DFT results

compound & symmetry & system & theory & remark & result \\
\hline
NiSi(010) surface step C2H5(ad) → C2H4(ad) + H(ad) (Ni/Si-terminated, cell edges b < a < c) & - & - & r²SCAN+rVV10//rev-vdW-DF2 & not checked against measurements & ΔE_rxn (species adsorbed separately) -0.63 eV \\
amorphous In-Ga-Zn oxide (In:Ga:Zn = 4:1:1) & - & In atom (neighbours O at 2.01, 2.04, 2.12 and 2.14 Å; nearest metal Zn at 2.90 Å; 4.53 Å from the defect) at an O vacancy (charge +1; the missing O was bonded to 1 In, 1 Ga and 2 Zn; nearest metals Ga at 1.8 Å, In at 2.3 Å, Zn at 2.3 Å, Zn at 2.5 Å and Zn at 3.4 Å) & HSE06 on r²SCAN geometries & a learned potential made the glass; it may ionize in a larger cell; this form is never the stable one in HSE06 & local s spin magnetization inside the PAW sphere 0.004 electrons; p spin population ρp inside the atom's PAW sphere 0.002 electrons; nd↑ − nd↓ in the atom's PAW sphere 0.001 electrons \\
rhombohedral ZnInGaO4 & R3m & Ge substituting for Ga, ordered model, charge +1, no free-carrier scattering, 1e20 defects/cm³, averaged over directions & r²SCAN + T-matrix and Boltzmann transport & this method missed its lab check on dopants that give free carriers; the defect's scattering is probably a little low; the real, disordered material conducts heat much less well & lattice thermal conductivity (T = 300 K, boundary mean free path Λb = 20 nm) 5.64 W m⁻¹ K⁻¹; lattice thermal conductivity (T = 300 K, boundary mean free path Λb = 100 nm) 10.2 W m⁻¹ K⁻¹; lattice thermal conductivity (T = 300 K, boundary mean free path Λb = 1000 nm) 17.3 W m⁻¹ K⁻¹ \\
the reaction SiCl3F* → SiCl3* + F* on Si-terminated hexagonal MoSi2(10-11) & - & - & RPBE//rev-vdW-DF2 & not checked against measurements & ΔE_rxn (species adsorbed separately) 0.03 eV \\
perovskite-structured SrTiO3 & - & (110) film clamped to the lattice of SrIrO3, space group Cc & DFT-PBEsol & not checked against measurements & strain energy E_strain relative to the zero-stress cell 7.8 meV per formula unit; average in-plane stress (tensile positive) 2.6 GPa; biaxial strain (positive = tensile) 0.88 % \\
3C-SiC & F-43m & interstitial As, charge +5, no free-carrier scattering & HSE06 (partly with r²SCAN force constants) + T-matrix and Boltzmann transport & the same calculation in r2SCAN missed its lab check on dopants that give free carriers; the defect's scattering is probably a little low; may not be converged in the phonon mesh; rough, as it's largely extrapolated to long waves & lattice thermal conductivity κL (300 K, 1e21 defects/cm³) 73.9 W m⁻¹ K⁻¹ \\
elementary step CH2CHO* + O* → CHCHO* + OH* on W(110) & - & - & RPBE//rev-vdW-DF2 & - & Ea relative to separately adsorbed reactants 1.42 eV \\
3C-SiC (F-43m) with Sb on 0.926% of the Si sites (4.5×10²⁰ cm⁻³) & - & periodic array of neutral dopants, at the undoped r2SCAN lattice, no spin-orbit coupling & TASK on r²SCAN geometries & the same calculation in HSE06 missed its lab check & calculated doping-induced change in the separation of the host-like conduction and valence band edges -0.022 eV \\